Calculated properties

Compound	Space group	System	Method	Remark	Surface energy σ [J/m^2]
NaGdSe₂	R3̄m	(112̄0) face, 4.1 Å film	HSE06 hybrid DFT	doubtful: it includes the strain energy of another functional's geometry	0.58